Simulation summary

We ran revPBE+D3(BJ) on the (11-20) surface of ilmenite-type LiAsO3 in R-3 (4.8 Å film) and found that its calculated bandgap is 3.37 eV.
We ran DFT (PBE) on a (010)-oriented surface of orthorhombic ordered NbAs0.5P0.5 in Imm2 (10.1-Å-thick slab) (remark: doubtful: it includes the strain energy of another functional's geometry) and found that its surface formation energy is 2.44 J/m^2.
We ran PET-OMAD-S (machine-learned potential) on a neutral Ta monovacancy (VTa) (next to 4 Mo, 8 Ta and 2 W) in orthorhombic Ta3WMo2 in Amm2 (24-atom host supercell, chemical potentials taken from the elemental phases) and found that its E_f is 3.30 eV.
We ran r2SCAN meta-GGA on orthorhombic Nb2SiN in Amm2 and found that its mass per unit volume is 6.710 g/cc, its average nearest-neighbour interatomic distance is 2.285 angstrom, its lattice parameter a is 6.968 angstrom, its lattice parameter b is 2.931 angstrom, its unit-cell parameter c is 16.57 angstrom and its average nearest-neighbor distance around Si (CN = 6) is 2.638 angstrom.